non-crystalline In–Ga–Zn oxide with [In]:[Ga]:[Zn] = 1:1:4, O atom (bonded to 2 In and 1 Zn; 3.18 Å from the defect) at an O vacancy holding one H (charge +1; as H on metal; the missing O was bonded to 4 Zn; nearest metals Zn at 1.9 Å, Zn at 2.1 Å, Zn at 2.4 Å, Zn at 2.8 Å and Zn at 2.9 Å) by HSE06 on r2SCAN geometries (remark: such values missed their lab check; a learned potential made the glass) -> ¹⁷O quadrupole coupling constant (C_Q) 5.43 MHz
clean CoSi₂(111) with the surface stacking sequence Si/Co/Si, Cl atom (bonded to Si and Co of the surface) of reacted InCl3 (split into Cl2In (on Co and Si) and Cl (on Co and Si)), adsorbed at a surface density of 0.91 × 10¹⁴ per cm² by r2SCAN ΔSCF on r2SCAN+rVV10 geometries (remark: its lab check passed, but had no case like this; other products may be lower) -> E_B(Cl 2p3/2) (E_F = 0, calibrated to one experimental line) 198.78 eV